Calculated properties

Within DFT (r2SCAN), Pb4SSeTe2 in Pmm2, no. 25 (remark: doubtful: it includes the strain energy of another functional's geometry) is found to have a formation energy from the elements of -0.57 eV atom⁻¹.